compound  case  theory  remark  solute-to-nearest-Ru distance for the Ag solute [angstrom]  solute-to-nearest-Ta distance for the Ag solute [angstrom]  net atomic charge of the Ag solute (Bader) [e]  Ag solute Voronoi volume [Å^3]
Ag solute at the Ru(0001)∥bcc-Ta(110) CSL interface  most stable solute site, one solute atom every 0.76 nm², 6:5 match of surface cells, rotated 19.5°, Ta strained 0.2% and -1.8% in-plane  r2SCAN meta-GGA  an idealized interface, with no sites tried inside the Ta  2.69  2.72  -0.35  15.2